DFT results

## clean Al(111), surface Al atom (bonded to 9 Al, and to B of the adsorbate; level with the adsorbate-free surface's top heavy atom; one of 2 alike) beside the adsorbed product of the step BH3 → BH2* + H*, coverage 0.91 per nm²
PBEsol ΔSCF on r²SCAN+rVV10 geometries results
remark: its lab check passed, but had no case like this; the product may have lower forms
E_B(Al 2p3/2) (E_F = 0, calibrated to one experimental line): 72.87 eV
Al 2p3/2 relative binding energy (substrate line set to zero): 0.22 eV

## bare α-Al2O3(0001), surface Al atom (bonded to 3 O, and to Cl of the adsorbate; 0.3 Å above the adsorbate-free surface's top heavy atom; one of 3 alike) beside intact adsorbed InCl3, coverage 0.73 per nm²
HSE06 ΔSCF on r²SCAN+rVV10 geometries results
remark: its lab check passed, but had no case like this; its calibration, in a metal, may not carry over
binding energy E_b of the aluminum 2p3/2 level with respect to the vacuum level of the surface without adsorbates (calibrated to one measured line): 79.02 eV

## AlN (0001) face with adsorbed fluorine (F/top-layer Al atomic ratio = 0.75), surface Al atom (bonded to 3 N, and to O of the adsorbate; 1.8 Å below the adsorbate-free surface's top heavy atom) beside intact adsorbed H2O, coverage 1.00 per nm²
PBEsol ΔSCF on r²SCAN+rVV10 geometries results
remark: its lab check passed, but had no case like this; the slab has an unscreened polarization field; the slab's own field lowers the top's lines by roughly 0.55 eV against the substrate's; its calibration, in a metal, may not carry over; a bond of the surface opens
binding energy E_b of the aluminum 2p3/2 level with respect to the vacuum level of the surface without adsorbates (calibrated to one measured line): 80.15 eV